Calculated properties

Calculations on rhombohedral NaBa3BiO6 [R-3c, no. 167] with r2SCAN yield a mean Bader basin volume (Na) of 8.7 Å³, a mean Bader basin volume (Ba) of 24.3 Å³, a mean Bader basin volume (Bi) of 12.4 Å³ and a mean Bader basin volume (O) of 16.0 Å³.
In the lab, AuCd (phase not stated) shows a formation enthalpy of -9.28 kcal/mol (298.15 K). Calculations on B19 AuCd with r2SCAN yield an energy of formation of -0.2 eV/atom.
Calculations on monoclinic La8RuAu2 [C2/m, no. 12] with r2SCAN yield a calculated band gap with spin-orbit coupling of 0.00 eV.
Calculations on monoclinic Y4PdTe2Se [P2/m, no. 10] with r2SCAN+rVV10 yield a resistivity times mean free path along worst axis of 36.8 ×10⁻¹⁶ Ω m².